First-principles data

[SevenNet-l3i5+D3(BJ) (machine-learned potential)] tetragonal AgZn2AlO4 in No. 121: elastic constant C44 = 32.61 GPa, highest zone-centre vibration of the computed cell = 712.7 cm⁻¹, Poisson's ratio (Hill average) = 0.396, longitudinal speed of sound in a polycrystal = 5.361 km/s, transverse speed of sound in a polycrystal = 2.221 km/s, elastic Debye temperature = 323.7 K
[MACE-MPA-0 (machine-learned potential)] rhombohedral MgSc2SnO6 in No. 146: elastic constant C44 = 76.89 GPa, Poisson's ratio (Hill average) = 0.285, longitudinal speed of sound in a polycrystal = 7.465 km/s, transverse speed of sound in a polycrystal = 4.096 km/s, elastic Debye temperature = 595.9 K
[MACE-MPA-0 (machine-learned potential)] tetragonal caesium tungstate in No. 121: elastic constant C44 = 2.35 GPa, Poisson's ratio (Hill average) = 0.393, longitudinal speed of sound in a polycrystal = 2.003 km/s, transverse speed of sound in a polycrystal = 0.841 km/s, elastic Debye temperature = 87.71 K
[PET-OMAD-S (machine-learned potential)] hexagonal Ta4Nb3 in No. 191: elastic constant C44 = 31.77 GPa, highest zone-centre vibration of the computed cell = 291.8 cm⁻¹, Poisson's ratio (Hill average) = 0.382, longitudinal speed of sound in a polycrystal = 4.182 km/s, transverse speed of sound in a polycrystal = 1.827 km/s, elastic Debye temperature = 234.3 K
[PET-OMat-S (machine-learned potential)] rhombohedral InGa3Al4Sb8 in No. 160: elastic constant C44 = 23.68 GPa, Poisson's ratio (Hill average) = 0.255, Vickers hardness (empirical estimate) = 3.979 GPa, longitudinal speed of sound in a polycrystal = 4.118 km/s, transverse speed of sound in a polycrystal = 2.362 km/s, elastic Debye temperature = 249.0 K
[PET-MAD-S 1.6 (machine-learned potential)] rhombohedral CaZnAsH in No. 166: elastic constant C44 = 40.33 GPa, Poisson's ratio (Hill average) = 0.180, longitudinal speed of sound in a polycrystal = 5.127 km/s, transverse speed of sound in a polycrystal = 3.201 km/s, elastic Debye temperature = 402.4 K
[PET-MAD-S 1.6 (machine-learned potential)] rhombohedral RbLi2Bi in No. 166: elastic constant C44 = 4.30 GPa, Poisson's ratio (Hill average) = 0.202, longitudinal speed of sound in a polycrystal = 2.724 km/s, transverse speed of sound in a polycrystal = 1.664 km/s, elastic Debye temperature = 172.3 K
[PET-OMat-S (machine-learned potential)] tetragonal NbTi2InB in No. 123: elastic constant C44 = 48.15 GPa, Poisson's ratio (Hill average) = 0.286, longitudinal speed of sound in a polycrystal = 5.998 km/s, transverse speed of sound in a polycrystal = 3.285 km/s, elastic Debye temperature = 427.8 K
[N12] cubic LiNbOsPb in No. 216: elastic constant C44 = 82.40 GPa, Poisson's ratio (Hill average) = 0.322, longitudinal speed of sound in a polycrystal = 4.486 km/s, transverse speed of sound in a polycrystal = 2.301 km/s, elastic Debye temperature = 303.5 K
[PET-OMat-S (machine-learned potential)] rhombohedral LaNi2Ge in No. 166: elastic constant C44 = 17.47 GPa, Poisson's ratio (Hill average) = 0.348, longitudinal speed of sound in a polycrystal = 4.206 km/s, transverse speed of sound in a polycrystal = 2.028 km/s, elastic Debye temperature = 258.2 K
[SevenNet-l3i5 (machine-learned potential)] tetragonal Ir5Pt3 in No. 123: elastic constant C44 = 99.20 GPa, Poisson's ratio (Hill average) = 0.373, longitudinal speed of sound in a polycrystal = 4.393 km/s, transverse speed of sound in a polycrystal = 1.977 km/s, elastic Debye temperature = 269.0 K
[SevenNet-l3i5 (machine-learned potential)] tetragonal Mg6GaSn in No. 123: elastic constant C44 = 6.68 GPa, Poisson's ratio (Hill average) = 0.407, longitudinal speed of sound in a polycrystal = 4.095 km/s, transverse speed of sound in a polycrystal = 1.619 km/s, elastic Debye temperature = 195.8 K
[PET-MAD-S 1.6 (machine-learned potential)] tetragonal Ta3Al2 in No. 127: elastic constant C44 = 136.7 GPa, Poisson's ratio (Hill average) = 0.225, longitudinal speed of sound in a polycrystal = 5.229 km/s, transverse speed of sound in a polycrystal = 3.113 km/s, elastic Debye temperature = 400.8 K
[PET-OMat-S (machine-learned potential)] rhombohedral TlCoF6 in No. 148: elastic constant C44 = 38.97 GPa, Poisson's ratio (Hill average) = 0.145, longitudinal speed of sound in a polycrystal = 3.040 km/s, transverse speed of sound in a polycrystal = 1.958 km/s, elastic Debye temperature = 268.2 K
[Stillinger-Weber (force field)] trigonal HgCd5S3Se3 in No. 156: elastic constant C44 = 30.34 GPa, Poisson's ratio (Hill average) = 0.262, longitudinal speed of sound in a polycrystal = 4.211 km/s, transverse speed of sound in a polycrystal = 2.393 km/s, elastic Debye temperature = 266.4 K
[PET-OMAD-S (machine-learned potential)] Sc3In2AlN6 in P-3m1: elastic constant C44 = 87.12 GPa, Poisson's ratio (Hill average) = 0.272, longitudinal speed of sound in a polycrystal = 7.559 km/s, transverse speed of sound in a polycrystal = 4.231 km/s, elastic Debye temperature = 627.6 K